First-principles data

Crystal & Symmetry & experiment & Method & Remark & Enthalpy of formation [eV/atom] \\
\hline
Hf2ZrCuN & P4/mmm & - & r2SCAN+SOC & - & -0.76 \\
tungsten hemiboride & I4/mcm & formation enthalpy -87 kJ/mol, or -0.301 eV/atom (single crystal) & optB88-vdW & - & -0.23 \\
Pt$_{2}$NiAl$_{3}$ & R3m & - & mBEEF & doubtful: it includes the strain energy of another functional's geometry & -0.79 \\
AgAlSiSe$_{4}$ & I-4 & - & r2SCAN+rVV10 & - & -0.63 \\
Pb$_{3}$Ge$_{2}$Sn & P3m1 & - & DFT-LDA & doubtful: it relaxed to a cell whose proportions differ from the given one's by over 8% & 0.27 \\
Ba$_{2}$PtI & P2$_{1}$/m & - & hybrid DFT (HSE06) & - & -1.26 \\
Ga$_{5}$P$_{2}$As$_{3}$ & C2 & - & r2SCAN+D3(BJ)-ATM & doubtful: it includes the strain energy of another functional's geometry & -0.47 \\
YLu$_{3}$Zr$_{2}$P$_{6}$ & Amm2 & - & DFT (r2SCAN) & - & -1.72 \\
VWTiRu & F-43m & - & OFR2 & - & -0.12 \\
ScHf$_{3}$N$_{4}$ & Cmmm & - & hybrid DFT (HSE06) & - & -1.89 \\
ScNbO4 & I41/a & - & RPA@r2SCAN & - & -3.25 \\
BeCN$_{2}$ & I-4m2 & - & PET-OMat-S (machine-learned potential) & - & -0.53 \\